- hexagonal antiperovskite Ba3NSb, Tm substituting for Ba: r2SCAN+rVV10 with HSE06 band edges (remark: further charges may be stable; 4f levels left out) (0/1+) donor level above the valence band 1.43 eV
- O8Sr2Zr3 (space group C2/m), native O interstitial: r2SCAN with HSE06 band edges (remark: further charges may be stable) (2+/3+) triple donor level above the valence band 0.46 eV